* ZrGeSi (space group Cmcm): r2SCAN meta-GGA density 6.07 g/cm^3, signed distance to the hull of all other phases (positive above) 8 meV atom⁻¹, cohesive energy Ec 5.39 eV per atom, DOS at the Fermi level 0.20 per eV per atom